Calculated properties

With DD-r²SCAN, we obtain for an Au–Ge defect pair (Au(Si)–Ge(Si)) in diamond cubic silicon (μ_tot(q = +1) = 2 μB, μ_tot(q = 0) = 3 μB) (remark: the spin is unsure) a mass-weighted displacement ΔQ between the charge states (+1/0) of 1.34 amu^½ Å and a largest displacement of an atom between the charge states (+1/0) of 0.06 Å.

With DFT (r2SCAN), we obtain for B on Si's site at the Si core of the 30° Shockley partial in SiC (F-43m) (Burgers vector 1/6⟨112⟩, line along ⟨110⟩, glide plane (111), core structure: glide set, with its core atoms paired along the line, one defect per 12.3 Å of line) (remark: this method missed its lab check in Si) a binding energy to the dislocation (positive if they attract, Fermi level 0.49 eV above the valence band) of 2.80 eV and a binding energy to the dislocation (positive if they attract, Fermi level 1.72 eV above the valence band) of 0.74 eV.